Computed values

rev-vdW-DF2 gives AbA/BaB/AcA/CbC/BcB-stacked 5-layer MoS₂ (site order: bottom to top, uppercase = anion) (remark: not checked against measurements) a van der Waals gap between the facing atomic planes of layers 1 and 2 from the bottom of 3.042 Å, a van der Waals gap between the facing atomic planes of layers 2 and 3 from the bottom of 3.016 Å, a van der Waals gap between the facing atomic planes of layers 3 and 4 from the bottom of 3.015 Å and a van der Waals gap between the facing atomic planes of layers 4 and 5 from the bottom of 3.041 Å.

DD-r²SCAN gives a substitutional In impurity at the Hf site in monoclinic hafnia (net magnetization 1 μB (q = 0), 0 μB (q = -1)) (remark: the same atoms are lower as another defect; such values missed their lab check) an Eem for electron capture at q = 0 (vertical, if radiative) of 4.05 eV.

harmonic transition-state theory on RPBE//rev-vdW-DF2 predicts that the reaction IrCp(CO)2* + O* → IrCp(CO)* + CO2* on Ir(211) (remark: a lower path, on which other bonds change too, may exist; only an estimate, as no saddle converged) has a log10 of the reverse rate constant in s⁻¹ at 300 °C, per site at unit coverages of -0.7.

harmonic transition-state theory on optB88-vdW//rev-vdW-DF2 gives the reaction N₂H₄* + Cl* → NH₂NH* + HCl* on Ru(0001) precovered with 6.9 Cl per nm² (1.02 nm² surface supercell) (remark: the same calculation in rev-vdW-DF2 missed its lab check on clean surfaces' barriers; the barrier may be too high, as the path starts above the reactants' lowest state) a log10 of the forward rate coefficient in s⁻¹ per surface site at 200 °C, for unit coverages of the reactants of 1.1, a log10 of the forward rate coefficient in s⁻¹ per surface site at 300 °C, for unit coverages of the reactants of 3.6 and a log10 of the forward rate coefficient in s⁻¹ per surface site at 400 °C, for unit coverages of the reactants of 5.4.

RPBE//r²SCAN+rVV10 gives the reaction Si(nPr)(OMe)3 → Si(nPr)(OMe)2* + OMe* (Si(nPr)(OMe)3 = trimethoxy(propyl)silane) on bare Mo(110) (1.12 nm² cell) (remark: not checked against measurements) a ΔEr for forming the adsorbed products from the non-interacting reactants, with the surface annealed of -0.57 eV.

DFT-r2SCAN predicts that an N vacancy near the interface of Si3N4 on the polar faces of GaN (3.3 Å into the GaN from interface 2, the N face, (000-1), of GaN against Si3N4, total charge +2, reaction: H in the N vacancy → the vacancy + H on a nearby anion) (remark: one path at one site in one model; a higher saddle may be missing; more than one step, with one saddle converged; not checked against measurements) has a forward activation energy of 1.65 eV and a backward barrier of 2.23 eV.

optB86b-vdW gives a 4-layer WSe₂ slab with an AbA-CaC-AcA-CbC stacking sequence (site order: bottom to top, uppercase = anion) (remark: not checked against measurements) a difference in mean electrostatic potential at the atomic sites (layer 2 minus layer 1, counted from the bottom) of 57.5 mV, a difference in mean electrostatic potential at the atomic sites (layer 3 minus layer 2, counted from the bottom) of 0.0 mV and a difference in mean electrostatic potential at the atomic sites (layer 4 minus layer 3, counted from the bottom) of -57.5 mV.

DD-RSH-CAM gives a substitutional Na impurity at the C site in 4H-silicon carbide (space group P6₃mc, no. 186) (at the 2b Wyckoff position with 4 Si nearest neighbours, average distance 1.88 Å) a minimum Na–Si interatomic distance in charge state 0 of 2.35 Å, a displacement of Na from the lattice site in charge state 0 of 0.94 Å, a minimum Na–C interatomic distance in charge state -1 of 2.35 Å and a displacement of Na from the lattice site in charge state -1 of 0.92 Å.